First-principles data

Crystal	Case	Theory	Remark	Formed Mo-N bond length in the final state (FS) [Å]
θ-TaN(0001) terminated by a full layer of NH at the sites of the next N layer	reaction N-H* + MoO2Cl2 → N-MoO2Cl* + HCl (first ligand exchange), cell cross-section 0.89 nm² parallel to the surface	r2SCAN+rVV10	its electronic state is in doubt	1.87